## pristine copper (100) substrate, surface Cu atom (bonded to 8 Cu, and to C of the adsorbate; 0.1 Å above the adsorbate-free surface's top heavy atom; one of 2 alike) beside the adsorbed product of the step ZnEt2 → ZnEt* + Et*, at a coverage of 0.99/nm²
r²SCAN ΔSCF on r²SCAN+rVV10 geometries results
remark: its lab check passed, but had no case like this; the product may have lower forms
core-level Cu 2p3/2 binding energy (from the Fermi level, calibrated to one measured line): 932.53 eV
core-level Cu 2p3/2 binding-energy shift (relative to the substrate's own line): -0.27 eV
initial-state part of the Cu 2p3/2 shift (relative to the substrate's own line): -0.30 eV
final-state (screening) part of the Cu 2p3/2 shift (relative to the substrate's own line): 0.03 eV

## bare Cu2O(111) surface, surface Cu atom (bonded to 2 O; 0.6 Å below the adsorbate-free surface's top heavy atom) beside reacted 1,3-dimethylimidazol-2-ylidene (turned into C5H8N2O (with O from the slab, with no bond to the surface)), at a coverage of 0.81/nm²
HSE06 ΔSCF on r²SCAN+rVV10 geometries results
remark: its lab check passed, but had no case like this; another termination may be more stable; the surface is metastable, as it has a lower form; includes a rearrangement of the slab; its calibration, in a metal, may not carry over; other products may be lower; less sure for a transition metal in a compound
core-level Cu 2p3/2 binding energy (from the vacuum level of the adsorbate-free surface, calibrated to one measured line): 937.67 eV